Calculated properties

| Crystal | Space group | System | Functional | Remark | Result | measured |
|---|---|---|---|---|---|---|
| Li2TaOsO6 | R3 | - | LDA | - | near-Fermi-level density of states (DOS, window half-width ≈ 0.2 eV) 0.527 states/eV per atom; spin polarisation near the Fermi level 31.32 %; maximum spin magnetic moment on a single atom 0.992 Bohr magnetons | - |
| Tl2Zn3N2Te | P6/mmm | - | WC | - | near-Fermi-level density of states (DOS, window half-width ≈ 0.2 eV) 0.101 states/eV per atom | - |
| TiTaNbMo3 | Cmm2 | - | PBE | - | near-Fermi-level density of states (DOS, window half-width ≈ 0.2 eV) 0.894 states/eV per atom | - |
| VAlO3 | R-3 | - | PBE | - | near-Fermi-level density of states (DOS, window half-width ≈ 0.2 eV) 0.509 states/eV per atom; spin polarisation near the Fermi level 99.99 %; maximum spin magnetic moment on a single atom 1.616 Bohr magnetons | - |
| HgLi5 | P-6m2 | - | r2SCAN | - | near-Fermi-level density of states (DOS, window half-width ≈ 0.2 eV) 0.425 states/eV per atom | - |
| Mo6GaSb | Pm-3 | - | r2SCAN | - | near-Fermi-level density of states (DOS, window half-width ≈ 0.2 eV) 0.498 states/eV per atom | - |
| NaBi2 | Fd-3m | - | WC | doubtful: the k-mesh, or the interpolation on it, may be too coarse | near-Fermi-level density of states (DOS, window half-width ≈ 0.2 eV) 0.628 states/eV per atom | - |
| PVO3 | P4mm | at 5 GPa | LDA+U | - | near-Fermi-level density of states (DOS, window half-width ≈ 0.2 eV) 0.348 states/eV per atom; spin polarisation near the Fermi level 51.68 %; maximum spin magnetic moment on a single atom 1.218 Bohr magnetons | - |
| SbGa2BN4 | Cm | under an applied pressure of 5 GPa | optB88-vdW | - | near-Fermi-level density of states (DOS, window half-width ≈ 0.2 eV) 0.082 states/eV per atom | - |
| ZrMn2 | Fd-3m | at the lattice parameters of ZrV2 | PBE | - | near-Fermi-level density of states (DOS, window half-width ≈ 0.2 eV) 1.135 states/eV per atom; spin polarisation near the Fermi level 56.19 %; maximum spin magnetic moment on a single atom 1.434 Bohr magnetons | - |
| B2 ScRu | Pm-3m | (111) in-plane biaxial strain of +3% | PBE | - | near-Fermi-level density of states (DOS, window half-width ≈ 0.2 eV) 0.969 states/eV per atom; average electron speed at the Fermi level 4.823 10⁵ m/s; strain energy Es 17.38 meV/atom; avg. in-plane stress (+ = tension) 5.370 GPa | - |
| GeGa2Te4 | I-4m2 | - | SCAN | - | near-Fermi-level density of states (DOS, window half-width ≈ 0.2 eV) 0.503 states/eV per atom | - |
| Ti3Ta2Rh4Cu | P4mm | - | r2SCAN | - | near-Fermi-level density of states (DOS, window half-width ≈ 0.2 eV) 0.957 states/eV per atom | - |
| Mn5FeSn2 | Amm2 | under an applied pressure of 15 GPa | PBEsol | doubtful | near-Fermi-level density of states (DOS, window half-width ≈ 0.2 eV) 0.751 states/eV per atom; spin polarisation near the Fermi level 31.69 % | - |
| Ba2OsAlSe6 | Fm-3m | - | r2SCAN | - | near-Fermi-level density of states (DOS, window half-width ≈ 0.2 eV) 0.989 states/eV per atom; G_VRH 23.84 GPa; VRH Young's modulus 63.90 GPa; elastic tensor component C11 98.19 GPa; elastic tensor component C12 50.68 GPa; elastic tensor component C44 23.90 GPa | - |
| ReSeTe | - | atomically thin sheet | PBE | - | near-Fermi-level density of states (DOS, window half-width ≈ 0.2 eV) 0.765 states/eV per atom | - |
| L12 Pd3Fe | - | - | PBEsol | - | near-Fermi-level density of states (DOS, window half-width ≈ 0.2 eV) 0.883 states/eV per atom; average electron speed at the Fermi level 2.759 10⁵ m/s; spin polarisation near the Fermi level -49.19 %; maximum spin magnetic moment on a single atom 3.333 Bohr magnetons | ordered moment 2.72 μB (Cu3Au type, for Fe, ordered state) |
| rhombohedral BiFeO3 | - | +1.6% strain applied along the [0001] axis | PBE | not the ground state | near-Fermi-level density of states (DOS, window half-width ≈ 0.2 eV) 0.597 states/eV per atom; spin polarisation near the Fermi level -53.77 %; maximum spin magnetic moment on a single atom 3.214 Bohr magnetons | unstrained BiFeO3 (R3c): ordered moment 3.8 μB (for Fe, approximate) |
| VNb2CN2 | C2 | - | PBEsol | - | near-Fermi-level density of states (DOS, window half-width ≈ 0.2 eV) 0.524 states/eV per atom; ρ0λ averaged over transport directions 11.91 10⁻¹⁶ Ω m² | - |
| SnSi2CGe2 | I-4m2 | - | LAK | doubtful | near-Fermi-level density of states (DOS, window half-width ≈ 0.2 eV) 0.180 states/eV per atom | - |
| Bi2FeAlO6 | P4/mmm | - | LAK | - | near-Fermi-level density of states (DOS, window half-width ≈ 0.2 eV) 0.078 states/eV per atom; spin polarisation near the Fermi level -11.47 % | - |
| TiMoN2 | P-6m2 | - | TPSS | - | near-Fermi-level density of states (DOS, window half-width ≈ 0.2 eV) 0.507 states/eV per atom | - |
| TaMoC2 | P4/mmm | - | LDA | - | near-Fermi-level density of states (DOS, window half-width ≈ 0.2 eV) 0.456 states/eV per atom; average electron speed at the Fermi level 6.902 10⁵ m/s | - |
| NbW2MoC4 | Cmm2 | - | LDA | - | near-Fermi-level density of states (DOS, window half-width ≈ 0.2 eV) 0.357 states/eV per atom | - |